Calculated properties

gas-phase reaction Al(iPr-amd)I2 → Al(iPr-amd)I + I, iPr-amd: N,N'-diisopropylacetamidinate by r2SCAN-D4//PBE0-D3(BJ) (remark: not checked against measurements) => reaction enthalpy at 298 K 351.2 kJ/mol